Computed values

When SiO2 (amorphous) is measured, the ionisation energy is 9.4 eV.
Q: What does DFT (PBE) give for the (10-10) surface of alpha-quartz SiO2 (space group P3121) (7.2 Å film)?
A: The VBM depth below vacuum is 7.46 eV.